First-principles data

[optB88-vdW] AuAgCd₂ intermetallic [#225], keeping the AuAgZn₂ lattice: density of states within about 0.2 eV of the Fermi level = 0.221 states/eV per atom, mean Fermi velocity = 15.54 10⁵ m/s, shear modulus (Hill average) = 34.15 GPa, Young's modulus (Hill average) = 97.35 GPa, elastic constant C11 = 220.3 GPa, elastic constant C12 = 215.4 GPa